Task: estimate the hybrid DFT (HSE06) result for near-interfacial aluminum vacancy in the Al2O3/Al0.25Ga0.75N(0001) system (Al0.25Ga0.75N (0001) Ga-face against Al2O3, interface 1, 0.8 Å into Al0.25Ga0.75N, site bonded to 3 N + 1 O) (remark: one site in one model; the defect moves or rebonds away from this site; this method missed its lab check).
Answer: isotropic 14N hyperfine splitting constant of the atom bearing the most spin density, in the +4 charge state 28.3 MHz